Calculated properties

## Ra2Ge (Fm-3m)
hybrid DFT (HSE06) results
computed band gap: 0.00 eV

## Ta3Se4(10-10) (No. 176)
RPBE results
RPBE adsorption energy of CO: -2.13 eV
RPBE adsorption energy of COOH: -2.18 eV
difference in adsorption energies ΔΔE_ads(CO − COOH) at the RPBE level: 0.04 eV

## La2NBr2(10-14) (No. 166)
r2SCAN+rVV10 results
surface energy: 0.26 J/m2

## langasite-type La3Ga5HfO14
r2SCAN (on a learned potential's structures, which DFT didn't relax again where its forces were small, with any size correction from that potential's own relaxations) results
3D migration barrier of interstitial H: 0.579 eV

## hexagonal SrNiO3
hybrid DFT (HSE06) results
computed direct gap Eg^dir: 3.32 eV
ρ: 5.43 g/cm^3
decomposition energy (negative if stable): 27 meV atom⁻¹

## Ca2Nb2O7 (No. 227)
hybrid DFT (HSE06) results
computed direct gap Eg^dir: 2.92 eV

## Ru2B3 (P63/mmc), (20-23) surface
DFT (r2SCAN) results
surface energy: 3.01 J/m2

## K2CaBr4 (No. 55)
G0W0 with spin-orbit coupling results
computed band gap: 7.14 eV

## Ag2CdSnSe2S2(100) (No. 5)
r2SCAN+rVV10 results
ionization energy: 5.44 eV

## Zr4GaN2(0001) (No. 194)
RPBE results
adsorption energy of intact N2 (RPBE): -2.03 eV

## Cs2In4O7 (P-31m)
hybrid DFT (HSE06) results
computed band gap: 3.02 eV

## Sr7CuZr8(BO3)16 (P1)
r2SCAN0 results
volume: 11.8 Å^3/atom

## Th5Tc3 (P63/mcm)
r2SCAN+rVV10 results
total magnetic moment per atom: 0.00 μB/atom

## Zr8C3N4 (No. 12)
DFT (r2SCAN) results
ρ: 6.82 g/cm^3
decomposition energy (negative if stable): 24 meV atom⁻¹
cohesive energy Ec: 7.33 eV/atom
N(EF): 0.18 per eV per atom

## Sr6Cd5 (No. 139)
DFT (r2SCAN) results
G: 14 GPa
Young's modulus (Y): 36 GPa

## Ta3Os2 (I4/mmm), (107) surface
DFT (r2SCAN) results
surface energy: 2.63 J/m2